transition-state theory on HSE06-D3(BJ)//r²SCAN+rVV10 predicts that the etch step (*O)2SiF(OH) + HCl(g) → (*O)2SiClF + H2O(g) (HCl replacing OH) on amorphous SiO2 with an OH coverage of 4.1 nm⁻² (initial bond lengths at one Si site: Si–F 1.59 Å, Si–O 1.59, 1.61, 1.63 Å, cell area 1.45 nm²) (remark: r2SCAN+rVV10 missed its lab check on barriers; one patch of a glass that a learned potential made; one site of one small amorphous model; the reference surface relaxed to a lower form; the surface is metastable, as it has a lower form) has a log10 of the rate constant of crossing the barrier in s⁻¹ (from the adsorbed state, 25 °C) of -4.3, a log10 of the rate constant of crossing the barrier in s⁻¹ (from the adsorbed state, 250 °C) of 2.7 and a log10 of the rate constant of crossing the barrier in s⁻¹ (from the adsorbed state, 600 °C) of 6.4.